Computed values

## LiFe2CrV2O8 (#8)
r2SCAN+U results
magnetic moment: 0.00 μB/atom

## NbGaAl4 (#182)
DFT-r2SCAN results
K0: 114 GPa

## (20-1)-oriented TiSn4S6 surface (#9)
r2SCAN+rVV10 results
remark: perhaps lowered by a distortion
surface energy σ: 0.28 J/m2

## (21-30)-oriented wurtzite boron arsenide surface (#186)
DFT-r2SCAN results
surface energy σ: 1.33 J/m2